DFT results

ordered GeS0.75Te0.25 (R3m); PET-OMAD-S (machine-learned potential) (remark: doubtful: the cell is unstable against strain in DFT); elastic constant C11 49.06 GPa; elastic constant C12 71.26 GPa; elastic constant C13 10.46 GPa; elastic constant C33 28.08 GPa; elastic constant C44 14.24 GPa
CaInCrF6 (P312); BLYP; total magnetic moment per atom 0.33 Bohr magnetons per atom
HfTa2VC2 (Pm), with the lattice vectors of TiTa2VC2; rev-vdW-DF2; average DOS within approximately ±0.2 eV of the Fermi level 0.407 states/eV per atom
Sn3ZnSeTe3 (Amm2); r²SCAN; average volume per atom 31.0 Å3/atom